Crystal, Space group, System, Functional, Remark, E_f [eV]
holmium cobalt telluride Ho6CoTe2, "P-62m, #189", "neutral holmium vacancy, Wyckoff position 3f at (0.4, 0, 0), in the Ho-rich limit", r2SCAN+rVV10, -, 1.39
Mo5B2P, I4/mcm, "neutral P vacancy, P-rich", r2SCAN, -, 2.89
gamma-Ir2Zn11, -, "neutral iridium vacancy, iridium-rich environment", r2SCAN, -, 1.58
Ba2CaC6O6N6, R-3, "neutral Ca vacancy, Ca-rich", r2SCAN, -, 10.81
scandium palladium germanide ScPdGe, "P-62m, #189", "neutral palladium vacancy, palladium-rich environment", r2SCAN, -, 2.10
tantalum nickel selenide Ta2NiSe7, "C2/m, #12", "neutral selenium vacancy, 4i site at (0.07, 0, 0.29), Se-rich conditions", r2SCAN+rVV10, -, 0.84
delafossite copper aluminum oxide, "R-3m, #166", "neutral oxygen vacancy, oxygen-rich environment", r2SCAN, -, 6.12
zinc-blende HgSe, F-43m, "neutral Se vacancy, Se-rich", r2SCAN+rVV10, ends as Hg on Se's site beside a vacancy of Hg, 1.49
θ-copper dialuminide, "I4/mcm, #140", "neutral copper vacancy, copper-rich environment", r2SCAN, -, 1.13
BaSr2MgSi2O8, P-3m1, "neutral Mg vacancy, Mg-rich", r2SCAN, -, 9.57
wurtzite aluminum nitride, -, "neutral aluminum vacancy, aluminum-rich environment", r2SCAN, -, 9.57
silver magnesium indium sulfide AgMg2InS4, "I-42m, #121", "neutral magnesium vacancy, magnesium-rich environment", r2SCAN, -, 5.94